DFT results

formula & symmetry & case & method & calculated bandgap energy [eV] \\
\hline
LaSi2TaO8 & I-4m2 & (100) surface, 3.4 Å film & HSE06@PBE & 3.78 \\
γ-Y2Si2O7 & P21/c & - & GGA-PBE & 5.06 \\
MnBiSbTe$_4$ & R3m & 2D slab, 2 layers & r²SCAN & 0.56 \\
(110)-oriented ordered In$_{0.5}$Al$_{0.5}$Sb surface & I$\bar{4}$2d & 4.5 Å film & GGA-PBEsol & 1.21 \\